r2SCAN meta-GGA predicts that Co$_4$Fe$_3$Si (I$\bar{4}$m2) has a total magnetic moment per atom of 1.88 Bohr magnetons per atom.
DD-RSH-CAM with spin-orbit coupling gives ilmenite-type GeMgO$_3$ (R$\bar{3}$) a theoretical excess of the smallest direct bandgap over the fundamental bandgap at the DD-RSH-CAM level of 0.10 eV.
r2SCAN+U predicts that the (100) surface of Fe$_2$Ge$_3$O$_8$ (C2/m) has a H$_2$O adsorption energy at a metal or metalloid cation site of -0.86 eV, a NH$_3$ adsorption energy at a metal or metalloid cation site of -1.11 eV and an E$_{ads}$(H$_2$O) − E$_{ads}$(NH$_3$) on a metal or metalloid ion of 0.25 eV.
r2SCAN meta-GGA gives N$_{\mathrm{i}}$ in IrO$_3$ (R$\bar{3}$c) an effective volume of one added nitrogen atom of 24.6 Å^3 and a change in total magnetization of the cell upon insertion of one N atom of 1.59 μ_B.
r2SCAN meta-GGA gives AgPdSc$_2$ (P4/mmm) a total magnetic moment per atom of 0.00 Bohr magnetons per atom.
r2SCAN meta-GGA predicts that Ni$_3$Y$_3$Zn (Cmcm) has a total magnetic moment per atom of 0.00 Bohr magnetons per atom.
r2SCAN+rVV10 predicts that Cu$_2$GeSe$_4$Tl$_2$ (Ibam) has a ΔE$_f$ of -0.34 eV atom⁻¹.
r2SCAN meta-GGA gives CrO$_4$Ta (I4$_1$md) (remark: the magnetic order is undecided) a total magnetic moment per atom of 0.50 Bohr magnetons per atom.
r2SCAN meta-GGA predicts that O$_8$Sr$_2$Ti$_3$ (C2/m) (remark: without LO-TO splitting) has a highest optical phonon frequency at Γ of 695 1/cm.
HSE06 hybrid DFT gives Ag$_3$Se$_3$Sm (R$\bar{3}$) (remark: 4f levels left out) a theoretical min. direct gap of 1.59 eV and a theoretical E$_g$^SOC of 1.47 eV.
r2SCAN meta-GGA predicts that the (21$\bar{3}$4) surface of In$_3$O$_6$Sn (R$\bar{3}$) has a γ$_{surf}$ of 0.64 J/m^2.
r2SCAN+rVV10 predicts that CaSbSe$_4$Y (P2/m) has a ΔE$_f$ of -1.52 eV atom⁻¹.
the study of doping limits (r2SCAN, against HSE06's band edges) predicts that wurtzite AlAs (P63mc) has an n-type doping limit below the conduction band minimum of -0.16 eV and a p-type Fermi-level pinning energy above the valence-band maximum of -0.58 eV.
r2SCAN meta-GGA predicts that MgN$_8$Nb$_8$O$_{24}$Sr$_{15}$ (Cm) has a ΔE$_f$ of -2.67 eV atom⁻¹.
r2SCAN meta-GGA predicts that the (10$\bar{1}$7) surface of Cu$_3$Li$_2$Zn (R$\bar{3}$m) has a work function Φ of 3.68 eV.
r2SCAN+U+rVV10 predicts that calcite-type BFeO$_3$ (R$\bar{3}$c) has a total magnetic moment per atom of 0.00 Bohr magnetons per atom.